Simulation summary

crystal; symmetry; system; method; remark; result
Pt16Au2Ag9; Imm2; dopants on nearby sites; HISS; -; density of states N(E) averaged over approximately E_F ± 0.4 eV 0.492 states/eV per atom
Ti2W4CN5; P3m1; neutral Ti vacancy (next to 6 N), 48-atom cell; PBEsol; -; density of states N(E) averaged over approximately E_F ± 0.4 eV 0.444 states/eV per atom
V2Pt9Ga; P4/mmm; Ni substituting for Pt (Ni_Pt) (site 1 of 4), dopant: Ni, 5.56%; r²SCAN; doubtful; "density of states N(E) averaged over approximately E_F ± 0.4 eV 0.736 states/eV per atom; spin polarization ratio near the Fermi energy 51.24 %; net spin magnetic moment per cell 3.875 Bohr magnetons; largest atomic spin magnetic moment 1.484 Bohr magnetons"
Co7Ag5Cu2; P3m1; Ni substituting for Co (Ni_Co) (site 1 of 7), dopant: Ni, 14.3%; r²SCAN+rVV10; -; "density of states N(E) averaged over approximately E_F ± 0.4 eV 0.625 states/eV per atom; spin polarization ratio near the Fermi energy -56.23 %; net spin magnetic moment per cell 11.9 Bohr magnetons; largest atomic spin magnetic moment 2.003 Bohr magnetons"
Sr3PtSn3; P-1; -; optB88-vdW; -; density of states N(E) averaged over approximately E_F ± 0.4 eV 0.452 states/eV per atom
Ti2CuSn; P4/mmm; Pt substituting for Cu (Pt_Cu), 1 of 8 replaced; r²SCAN+SOC; -; density of states N(E) averaged over approximately E_F ± 0.4 eV 0.954 states/eV per atom
ZrTa2Ir9; P4/mmm; neutral Ir vacancy (V_Ir) (site 4 of 4), supercell of 24 atoms; PBEsol; -; density of states N(E) averaged over approximately E_F ± 0.4 eV 0.605 states/eV per atom
TiNb2V2B6; Cmmm; -; OFR2; -; density of states N(E) averaged over approximately E_F ± 0.4 eV 0.263 states/eV per atom
RuPtO4; P21/c; -; PBEsol; -; density of states N(E) averaged over approximately E_F ± 0.4 eV 0.479 states/eV per atom
Ni5PdSi3; Amm2; -; HSEsol; -; density of states N(E) averaged over approximately E_F ± 0.4 eV 0.178 states/eV per atom
ScZrPd4Ga2; P-6m2; Au substituting for Pd (next to 3 Ga, 4 Pd, 3 Sc and 1 Zr), 1 in 16; r²SCAN+SOC; -; density of states N(E) averaged over approximately E_F ± 0.4 eV 0.521 states/eV per atom
FePdNi6; P-6m2; -; PBEsol; -; "density of states N(E) averaged over approximately E_F ± 0.4 eV 1.216 states/eV per atom; spin polarization ratio near the Fermi energy -62.87 %; largest atomic spin magnetic moment 2.907 Bohr magnetons"
HfPdSi; P21/m; In substituting for Si (In_Si) (next to 4 Hf and 5 Pd), 1 of 12 replaced; BEEF-vdW; -; density of states N(E) averaged over approximately E_F ± 0.4 eV 0.344 states/eV per atom
LaRhGa3; I4mm; neutral Ga-on-Rh antisite, 25-atom cell; SCAN+rVV10; -; density of states N(E) averaged over approximately E_F ± 0.4 eV 0.468 states/eV per atom
Y3ZnGa2; P-3m1; -; r²SCAN; -; density of states N(E) averaged over approximately E_F ± 0.4 eV 0.506 states/eV per atom
TiPd2; I4/mmm; -; r²SCAN+rVV10+SOC; -; density of states N(E) averaged over approximately E_F ± 0.4 eV 0.591 states/eV per atom
TiNiSi4; C2/m; neutral antisite Ni on the Si sublattice (Ni_Si) (next to 1 Ni, 3 Si and 3 Ti), supercell of 36 atoms; BEEF-vdW; -; density of states N(E) averaged over approximately E_F ± 0.4 eV 0.389 states/eV per atom
Ba4Au3; P-1; La substituting for Ba (5-fold site), 1 in 20; HSE06; -; density of states N(E) averaged over approximately E_F ± 0.4 eV 0.625 states/eV per atom
TaAu4; C2/m; Cr substituting for Ta (Cr_Ta), 1 of 6 replaced; v2-sregTM; -; "density of states N(E) averaged over approximately E_F ± 0.4 eV 0.573 states/eV per atom; spin polarization ratio near the Fermi energy 6.31 %; net spin magnetic moment per cell 4.457 Bohr magnetons; largest atomic spin magnetic moment 3.756 Bohr magnetons"
Zr4InSiC2; P-6m2; -; HSE06; -; density of states N(E) averaged over approximately E_F ± 0.4 eV 0.292 states/eV per atom
ZrNi3Ge2; P63/mmc; Hf substituting for Zr (Hf_Zr), 1 of 6 replaced; HSEsol; -; density of states N(E) averaged over approximately E_F ± 0.4 eV 0.430 states/eV per atom
Sr3Ca2Al5Sn; P-6m2; neutral Ca vacancy, 33-atom cell; v2-sregTM; -; density of states N(E) averaged over approximately E_F ± 0.4 eV 0.479 states/eV per atom
Sc8C4N; R-3m; Si substituting for C (site 2 of 2), 6.25% Si; r²SCAN; doubtful: the average over energy may be far from the value at the Fermi level itself, and can even change the other way; density of states N(E) averaged over approximately E_F ± 0.4 eV 0.522 states/eV per atom
TaMoN; P4/nmm; -; optB88-vdW; -; density of states N(E) averaged over approximately E_F ± 0.4 eV 0.296 states/eV per atom
Pd2Si (dipalladium silicide); P31m; Ca substituting for Pd (Ca_Pd) (4-fold site), 1 of 18 replaced; r²SCAN-L; -; density of states N(E) averaged over approximately E_F ± 0.4 eV 0.274 states/eV per atom
YPdZnGe2; I-4m2; Li substituting for Pd (Li_Pd), 1 of 5 replaced; HSE03; -; density of states N(E) averaged over approximately E_F ± 0.4 eV 0.194 states/eV per atom
B31 nickel monosilicide; -; neutral Si vacancy (V_Si), supercell of 32 atoms; LDA; -; density of states N(E) averaged over approximately E_F ± 0.4 eV 0.292 states/eV per atom
SnGe2Si4; P1; As substituting for Sn (As_Sn) (next to 1 Ge, 1 Si and 2 Sn), 1 of 4 replaced; LDA; -; density of states N(E) averaged over approximately E_F ± 0.4 eV 0.186 states/eV per atom
Ti2WCo3Al3; Amm2; -; PBEsol; -; density of states N(E) averaged over approximately E_F ± 0.4 eV 0.729 states/eV per atom
HfN; P63/mmc; neutral N vacancy, 36-atom cell; r²SCAN; -; density of states N(E) averaged over approximately E_F ± 0.4 eV 0.249 states/eV per atom
Ta3NiS6; P6322; Sn substituting for Ni (Sn_Ni), 1 of 4 replaced; HSE06; -; "density of states N(E) averaged over approximately E_F ± 0.4 eV 0.241 states/eV per atom; spin polarization ratio near the Fermi energy 18.96 %; net spin magnetic moment per cell 4.283 Bohr magnetons; largest atomic spin magnetic moment 1.474 Bohr magnetons"
Th7Te12; P-6; neutral Te vacancy (V_Te) (site 1 of 4), supercell of 38 atoms; r²SCAN; -; density of states N(E) averaged over approximately E_F ± 0.4 eV 0.450 states/eV per atom